Simulation summary

Compound	Space group	Theory	Theoretical VBM–CBM gap [eV]	observed
monoclinic Ag2Cr2O7 (silver dichromate)	C2/m, no. 12	r²SCAN+rVV10	1.05	-
orthorhombic ScRh6Ir2 intermetallic	Immm, no. 71	r2SCAN meta-GGA	0.00	-
monoclinic TlFeSe2 (thallium iron selenide)	C2/m, no. 12	r2SCAN meta-GGA	1.05	band gap 0.68 eV (electrical conductivity vs temperature)
monoclinic F2NaNbO2	Pc, no. 7	GW (G₀W₀@r²SCAN)	5.48	-